Computed values

ordered Ba0.25Sr0.75TiO3 in P4/mmm, no. 123, calcium atom occupying a strontium lattice site (site 1 of 2), site fraction 1/6 by DFT-HSE06 -> substitution energy E_sub 0.3 eV
IrSr4O6 in R-3c, no. 167, tellurium atom occupying an iridium lattice site, site fraction 1/4 by DFT-PBEsol -> substitution energy E_sub -0.8 eV